First-principles data

Compound  Symmetry  Theory  Remark  ΔE_mix vs. R-3m KRbSn2O3 and R-3m KRbSn2S3 [meV atom⁻¹]
KRbSn2S2O  C2/m, #12  HSE  doubtful: the cell and its end members may not have kept one structure  -6.826